First-principles data

The reaction GeH4(g) + H* → GeH3* + H2(g) (exchange with a surface group; the two bonds swap partners) at a surface Si atom on H-covered Si(001)-2×1, strained by −3.0% in its plane (lateral cell area of 2.22 nm²) was studied in r2SCAN+rVV10, where its R(Ge-Si) in the transition-state geometry, new bond equals 2.82 Å, its d(H–H) at the TS (bond formed) equals 1.15 Å, its TS bond length of the Ge–H bond that is cleaved equals 1.84 Å, its TS bond length of the Si–H bond that is cleaved equals 1.69 Å and its lower bound on the imaginary mode frequency at the first-order saddle point equals 1362 1/cm.